DFT results

compound & system & theory & remark & result \\
\hline
Ge–Se bond oxidation in GeH2(OH)-SeGeH3 (GeSe cluster model) by aqueous Br2 & 3 further explicit waters, etchant at 1 mol/L, multistep oxidation & LC-ωPBE-D3(BJ)/SMD//B3LYP-D4 & this method missed its lab check & ΔG(INT) vs. separated reactants (bond intact, 25 °C) 8.1 kJ/mol; product-complex free energy at 25 °C, referenced to the free reactants -73.2 kJ/mol \\
aqueous cleavage of the Si-O bond of SiF3-OSO2OH (a cluster model of SiO2 in sulfuric acid) by HF & 3 further explicit waters, etchant at 1 mol/L, associative path & LC-ωPBE-D3(BJ)/SMD//B3LYP-D4 & this method missed its lab check & Gibbs free energy change for forming the intermediate adduct from the separated reactants at 25 °C -66.1 kJ/mol; product-complex free energy at 25 °C, referenced to the free reactants -64.3 kJ/mol \\
HF-aided B-O hydrolysis step in the aqueous etching of borosilicate glass (cluster model B(OH)2-OSi(OH)3) & 3 further explicit waters, etchant at 1 mol/L, associative path & PBE0-D3(BJ)/SMD//B3LYP-D4 & this method missed its lab check & Gibbs free energy change for forming the intermediate adduct from the separated reactants at 25 °C 35.5 kJ/mol \\